First-principles data

1. gaseous CrCl, name: chromium monochloride: ωB97M-V without VV10//ωB97X-D3(BJ) dipole moment 5.62 D
2. gaseous SiCl3F: ωB97X-D3(BJ) dipole moment 0.54 D
3. gaseous SrCl, name: strontium monochloride: ωB97M-V without VV10//ωB97X-D3(BJ) dipole moment 4.56 D
4. gaseous SnMe3(dmp), name: (3-dimethylaminopropyl)trimethyltin: ωB97M-V without VV10//ωB97X-D3(BJ) dipole moment 1.88 D
5. an isolated pair of neutral As and Se atoms, lowest electronic state found, positive if the Se end is positive: scalar-relativistic r2SCAN dipole moment (0.25 Å apart) -0.36 D, dipole moment (0.3 Å apart) 1.15 D, dipole moment (0.35 Å apart) 0.99 D, dipole moment (0.4 Å apart) 0.79 D, dipole moment (0.45 Å apart) 0.48 D, dipole moment (0.5 Å apart) 0.30 D
6. gaseous WCl3Br2, name: dibromotrichlorotungsten: ωB97M-V without VV10//ωB97X-D3(BJ) dipole moment 0.57 D
7. gaseous [Li(NMe2)]2: PBE0-D3(BJ) dipole moment 0.01 D, HOMO energy -4.97 eV, theoretical HOMO-LUMO gap 4.38 eV, zero-point energy 429.7 kJ/mol, standard entropy at 298 K 417 J/(mol K), harmonic wavenumber of the strongest infrared band 2900 cm-1
8. gaseous GeCl3(dmae), name: trichloro(2-dimethylaminoethoxy)germane: ωB97M-V without VV10//ωB97X-D3(BJ) dipole moment 7.17 D
9. gaseous SiHCl2SiCl3: ωB97X-D3(BJ) dipole moment 0.90 D
10. gaseous RhCp: ωB97X-D3(BJ) dipole moment 1.63 D
11. gaseous MoCp(CO)2(NO), name: dicarbonyl(cyclopentadienyl)(nitrosyl)molybdenum: ωB97M-V without VV10//ωB97X-D3(BJ) dipole moment 3.66 D
12. gaseous SnBr4, from the crystal with space group P21/c, 4 formula units per primitive cell: rev-vdW-DF2 dipole moment 0.00 D, lowest harmonic wavenumber 54 cm-1, mean Sn-Br bond length 2.475 Å